Calculations on a metal with a share of the trapped electrons at interstitial H (charge -1; with two electrons trapped on metals) in amorphous In-Ga-Zn oxide (In:Ga:Zn = 2:3:1) with LAK ΔSCF on r2SCAN geometries (remark: not checked against measurements; a learned potential made the glass; some sites may ionize in a larger cell; some sites aren't minima in HSE06; most sites include a lasting rearrangement of the glass; most sites are probably less stable than at charge +1) yield a 1-standard-deviation spread of the Ga 2p XPS chemical shift over the 20 sites at which that atom is gallium of 0.28 eV.
With LAK ΔSCF on r2SCAN geometries, we obtain for the nearest metal to an H on metal at an O vacancy holding one H (charge +1) in amorphous phase of InGaZnO4 (3 K/ps quench) (remark: not checked against measurements; a learned potential made the glass; some sites include a lasting rearrangement of the glass) a 1-standard-deviation spread of the Ga 2p XPS chemical shift over the 10 sites at which that atom is gallium of 0.25 eV and a 1-standard-deviation spread of the Zn 2p XPS chemical shift over the 9 sites at which that atom is zinc of 0.29 eV.
Calculations on a metal with a share of the trapped electrons at interstitial H (charge -1; with two electrons trapped on metals) in a-InGaZnO (In:Ga:Zn = 1:1:2) with LAK ΔSCF on r2SCAN geometries (remark: not checked against measurements; a learned potential made the glass; some sites may ionize in a larger cell; some sites aren't minima in HSE06; most sites include a lasting rearrangement of the glass; most sites are probably less stable than at charge +1) yield a 1-standard-deviation spread of the Ga 2p XPS chemical shift over the 8 sites at which that atom is gallium of 0.08 eV.